Calculated properties

DFT-r2SCAN gives monoclinic ZnAl3GeN5 (space group Cm, No. 8) a rigidity modulus of 119 GPa and an elastic modulus of 298 GPa.
DFT-r2SCAN gives tetragonal W3Si4 (space group I4/mmm, No. 139) a rigidity modulus of 192 GPa and an elastic modulus of 458 GPa.